Computed values

Calculations on a RaCd₂As₂(112̄0) slab (#164) (6.8 Å film) with GGA-PBEsol yield a γ_surf of 0.58 J/m².

With r²SCAN, we obtain for an YPdAs₂(101) slab (#129) (11.1 Å film) a calculated E_gap of 0.00 eV.